GGA-PBEsol predicts that BaLa₂O₂ in I4/mmm, no. 139 (remark: the magnetic order is undecided) has a net magnetic moment μ of 0.26 μB per atom. HSE gives Zn₂SnS₄ in I4̄, no. 82 a volume per atom of 22.8 Å3/atom.